Crystal & Space group & Case & Method & Remark & Energy of formation [eV/atom] \\
\hline
monoclinic HfZr$_{2}$GeO$_{8}$ & P2/m & - & DFT (PBEsol) & - & -2.92 \\
hexagonal Mg$_{6}$GaSb & P$\bar{6}$m2 & - & rev-vdW-DF2 & doubtful: it includes the strain energy of another functional's geometry & -0.10 \\
rhombohedral NaNbO$_{2}$ & R$\bar{3}$m & - & MACE-MPA-0 (machine-learned potential) & - & -2.14 \\
monoclinic IrPtPd$_{2}$Si$_{4}$ & Pm & - & PET-OMat-S (machine-learned potential) & - & -0.63 \\
CsCl-type TmMg & - & - & DFT-LDA & - & -0.07 \\
rhombohedral CdZnSn$_{2}$O$_{6}$ & R3 & - & revPBE & - & -1.31 \\
cubic TaCoW$_{2}$ & F$\bar{4}$3m & - & DFT (PBEsol) & not the ground state & 0.08 \\
Nb2ReS6 & - & sheet & rSCAN & doubtful: it includes the strain energy of another functional's geometry & -1.09 \\